Compound & Space group & Case & Method & Remark & Result \\
\hline
NaLiMnS2 & P1 & - & GGA-PBEsol & doubtful: it relaxed to a cell whose proportions differ from the given one's by over 8% & max. atomic spin moment ms 3.900 μ_B \\
Ni2AuCu8 & - & thin film exposing the (001) face, about 11 Å thick (on the ordered crystal's own axes) & HSE & - & electron work function 4.29 eV \\
LaZrSbO6 & P312 & (11-20) surface plane, 5.4 Å film & GGA-PBEsol & - & calculated smallest direct gap 2.479 eV \\
In8N3As5 & I-4m2 & selenium substituting for arsenic (Se_{As}) (site 1 of 2), 1 in 10 & r2SCAN+SOC & doubtful: it includes the strain energy of another functional's geometry & substitutional energy -0.94 eV \\
Ca4Mg2Co3Rh & C2 & - & GGA-PBEsol & - & net magnetic moment μ 0.25 μ_B/atom \\
Au4In3Sb & Pmm2 & - & GGA-PBEsol & - & near-Fermi-level density of states (DOS, window half-width ≈ 0.4 eV) 0.341 states/eV per atom \\
CsKOs2F12 & R-3m & - & r2SCANh & - & net magnetic moment μ 0.38 μ_B/atom \\
Pb8S6SeTe & P2/m & Sn substituting for Pb (site 3 of 4), 1 in 16 & N12 & doubtful: it includes the strain energy of another functional's geometry & substitutional energy 0.19 eV \\